According to DFT-r2SCAN, CuTiSi in Pnma has a plasma energy of 2.7 eV, a root mean square Fermi speed of 0.25 ×10⁶ m/s, a states of both spins at Fermi level of 0.57 per eV per atom, an electron phonon coupling lambda of 0.27, a transport electron phonon coupling of 0.29 and a phonon energy below which half of the transport coupling lies of 25 meV. According to PBEsol + SOC, ThGeSe in I4/mmm has a plasma energy of 4.0 eV, a root mean square Fermi speed of 0.78 ×10⁶ m/s, a coupling weighted logarithmic mean phonon energy of 9.8 meV, a coupling weighted root mean square phonon energy of 12 meV, a lambda times mean square phonon energy of 71 meV² and a phonon energy below which half of lambda lies of 9.3 meV. At the DFT-r2SCAN level, Ti5Ge3N in P63/mcm shows a plasma energy of 2.5 eV, a root mean square Fermi speed of 0.26 ×10⁶ m/s, a states of both spins at Fermi level of 0.50 per eV per atom, an electron phonon coupling lambda of 0.37, a transport electron phonon coupling of 0.39 and a phonon energy below which half of the transport coupling lies of 22 meV. At the PBEsol + SOC level, MnP-type platinum monogermanide shows a plasma energy of 4.1 eV, a root mean square Fermi speed of 0.63 ×10⁶ m/s, a states of both spins at Fermi level of 0.26 per eV per atom, an electron phonon coupling lambda of 0.35, a transport electron phonon coupling of 0.38 and a phonon energy below which half of the transport coupling lies of 10 meV. At the DFT-r2SCAN level, InZr2N MAX phase shows a plasma energy of 3.7 eV, a root mean square Fermi speed of 0.48 ×10⁶ m/s, a states of both spins at Fermi level of 0.41 per eV per atom, an electron phonon coupling lambda of 0.42, a transport electron phonon coupling of 0.42 and a phonon energy below which half of the transport coupling lies of 21 meV. At the DFT-r2SCAN level, ZnIrNiTi in I-4m2 shows a plasma energy of 4.6 eV, a root mean square Fermi speed of 0.57 ×10⁶ m/s, a states of both spins at Fermi level of 0.33 per eV per atom, an electron phonon coupling lambda of 0.22, a transport electron phonon coupling of 0.23 and a phonon energy below which half of the transport coupling lies of 18 meV. At the DFT-r2SCAN level, NbPSe in Immm shows a plasma energy of 3.0 eV, a root mean square Fermi speed of 0.42 ×10⁶ m/s, a states of both spins at Fermi level of 0.33 per eV per atom, an electron phonon coupling lambda of 0.42, a transport electron phonon coupling of 0.46 and a phonon energy below which half of the transport coupling lies of 23 meV. At the DFT-r2SCAN level, ZnBaSi in P63/mmc shows a plasma energy of 2.1 eV, a root mean square Fermi speed of 0.47 ×10⁶ m/s, a states of both spins at Fermi level of 0.21 per eV per atom, an electron phonon coupling lambda of 0.22, a transport electron phonon coupling of 0.23 and a phonon energy below which half of the transport coupling lies of 18 meV.